Computed values

Crystal & Space group & Case & Method & Result \\
\hline
Ti-W-Co compound TiWCo₄ & F-43m, #216 & -3% [110] uniaxial strain & DFT-PBE & magnetic moment per atom 0.27 Bohr magnetons per atom \\
DyFeCo4 & P-6m2 & +1% biaxial strain in the (0001) plane, other dimensions held & SevenNet-l3i5 (machine-learned potential) & E_strain 2.399 meV atom⁻¹; mean in-plane stress σ∥ (positive = tensile) 2.721 GPa \\
Cu3Au-type Ag₃Au & - & - & DFT-PBEsol & lattice parameter a 4.056 angstrom; calculated density 12.96 g/cm^3; ⟨dNN⟩ 2.868 angstrom \\
Sn6S5Se & C2/m & - & AM05 & computed band-gap energy 0.00 eV \\